DFT results

- zinc-blende FeN, uniaxial strain ∥ [110]: +0.8%: PET-OMat-S (machine-learned potential) E_strained − E_unstrained 0.252 meV per atom, tension-positive uniaxial stress 1.234 GPa
- O6 Pb2 Ti1 Zr1 [P4mm], ε_biax = -2% in the (001) plane: revPBE (remark: doubtful: it includes the strain energy of another functional's geometry) E_strained − E_unstrained 0.473 meV per atom